We ran HSE06 on LaH2F (P63mc) and found that its energy of mixing from LaF3 and LaH3 in the P63/mmc structure is 42.24 meV/atom.
When La4H3F9 (Cm) is calculated with LDA (remark: doubtful: it includes the strain energy of another functional's geometry), the energy of mixing from LaF3 and LaH3 in the P63/mmc structure is 38.65 meV/atom.